At the HSE06 level, InAsS2 (P-6m2, No. 187) shows a computed E_gap of 0.0 eV.
According to PBEsol, Ga2O3 (R3m, No. 160) has a computed E_gap of 1.9 eV. In experiments on Ga2O3 (β, monoclinic), the band gap is 4.6 eV (direct, approximate).
At the HSE06@PBE level, LuTaO4 (P2/c) shows a computed E_gap of 6.3 eV.
At the LDA level, BaH2 (Fm-3m, No. 225) shows a computed E_gap of 0.8 eV.
At the rev-vdW-DF2 level, PbSnCl4 (C2/m, No. 12) shows a computed E_gap of 2.4 eV.
According to HSEsol, BaB2ZrO6 (R-3, No. 148) (ε_biax = -2% in the (0001) plane) has a computed E_gap of 6.5 eV.
At the PBE level, phenacite-type Ge3N4 (ε_biax = +2% in the (0001) plane) shows a computed E_gap of 1.7 eV.
According to AM05, Sn3Ge2SiN8 (Pm) has a computed E_gap of 0.9 eV.
At the PBEsol level, ordered In0.5Ga0.5Sb (P3m1, No. 156) (-2% uniaxial deformation along [11-20]) shows a computed E_gap of 0.0 eV. In the lab, unstrained In0.5Ga0.5Sb (alloy, F-43m) shows a band gap of 0.34 eV.
At the PBE+D4 level, InAl2Sb3 (P3m1, No. 156) shows a computed E_gap of 0.5 eV.
According to SCAN, monoclinic Ag2Te (ε_biax = +0.8% in the (010) plane) has a computed E_gap of 0.0 eV. Experiment gives unstrained Ag2Te (α, monoclinic, P21/c) a band gap of 0.1 eV.
At the rev-vdW-DF2 level, ordered Sn0.5Ge0.5Se (Pmc21, No. 26) (ε_biax = -0.5% in the (001) plane) shows a computed E_gap of 0.6 eV.